With PET-OMAD-S (machine-learned potential), we obtain for Ga5PSb4 (Cm) a formation energy of -0.2 eV/atom.

Calculations on Ru4NbSc (#216) with r²SCAN+rVV10 yield a volume of 16 Å³/atom.

Calculations on CuLuSe2 (#62) with r²SCAN+D3(BJ)-ATM yield a calculated band gap of 1.6 eV.

Calculations on Ni5Mn (#65) (+2.25% [100]/[010] shear strain) with MEAM (force field) (remark: without LO-TO splitting) yield a highest zone-center phonon of 317 cm-1.

Calculations on Al2La2S (#166) (in the La2Al2Se lattice) with r2SCAN yield a density of states within about 0.2 eV of the Fermi level of 0.406 states/eV per atom, a Drude plasma energy (mean over directions) of 2.659 eV, a Drude plasma energy (in the basal plane) of 2.598 eV, a Drude plasma energy (along c) of 2.777 eV, a resistivity times mean free path, ρλ (mean over directions) of 29.85 10⁻¹⁶ Ω m² and a resistivity times mean free path, ρλ (in the basal plane) of 31.29 10⁻¹⁶ Ω m².

With PBEsol, we obtain for WTa5 (#164) (remark: without LO-TO splitting) a highest zone-center phonon of 180 cm-1.

With r2SCAN, we obtain for SnCd2LaGe (#107) a resistivity from phonons at 300 K (in the basal plane) of 48.91 μΩ cm, a resistivity from phonons at 300 K (along c) of 25.65 μΩ cm, an electron-phonon coupling constant λ of 0.662 and an electrons' mean free path at 300 K of 5.655 nm.

In experiments on unstrained Co2MnSi (Fm-3m), the saturation moment per atom is 1.27 μB. Calculations on Heusler Co2MnSi ((001) in-plane biaxial strain of +1%) with LDA yield a magnetic moment of 1.2 μB/atom.